Computed values

* Zr5GeSb2 (I4/mcm): r²SCAN volume 21.2 Å³/atom
* HfZrTa2Sn2 (I4mm): r²SCAN volume 21.0 Å³/atom
* ScB2C (Pbam): r²SCAN volume 9.3 Å³/atom
* LaSn2 (Cmmm): r²SCAN volume 29.7 Å³/atom
* Sr2Pt3AgZn4 (P-4m2): r²SCAN volume 19.9 Å³/atom
* Sr13Y6F43 (R3): r²SCAN volume 14.2 Å³/atom
* Sc5Sb4Te (Immm): r2SCAN+rVV10 volume 25.1 Å³/atom
* Sc4MgCu2Ag (R-3m): r²SCAN volume 19.1 Å³/atom